Computed values

Q: What does band alignment (HSE06, as a correction to r²SCAN) give for the (110) surface of Gd2ZrO5 (space group Cmcm) (remark: about 0.5 eV less on a face of like energy)?
A: The HSE06 hole injection barrier from cubic SiC is 0.05 eV and the minimum band offset relative to cubic SiC at the most stable surface (HSE06) is 0.05 eV.